{"formula": "amorphous In-Ga-Zn oxide (In:Ga:Zn = 2:3:1)", "case": "Ga atom (bonded to 5 O; 3.97 Å from the defect) at an O vacancy holding one H (charge -1; as H on metal; the missing O was bonded to 3 In; nearest metals In at 1.8 Å, In at 2.3 Å, In at 2.5 Å, Zn at 2.9 Å and Ga at 3.0 Å)", "xc": "r2SCAN", "remark": "not checked against measurements; a learned potential made the glass; metals trap two of the electrons, and in HSE06 such forms are almost never as stable as charge +1; without the cell's charged background, about 0.2 eV higher per unit of positive charge; with the core hole its sign may differ", "Ga 1s binding energy shift in the initial-state approximation, relative to the Ga mean in the pristine film [eV]": -0.52, "ΔEB(Ga 1s, initial state) with respect to the same site in the defect-free cell [eV]": 0.08}